HSE06+SOC run on Ge₇Si₂₅ in P1, electron transport finished: S at carrier concentration 1e+21 cm⁻³ and T = 300 K = -36 μV K⁻¹
HSE06+SOC run on LiBiF6 in R-3, holes (remark: The holes are so heavy that they may hop rather than move in bands, which the calculation assumes) finished: S at carrier concentration 1e+18 cm⁻³ and T = 300 K = 859 μV K⁻¹, S at carrier concentration 1e+19 cm⁻³ and T = 300 K = 660 μV K⁻¹, S at carrier concentration 1e+20 cm⁻³ and T = 300 K = 462 μV K⁻¹, S at carrier concentration 1e+21 cm⁻³ and T = 300 K = 263 μV K⁻¹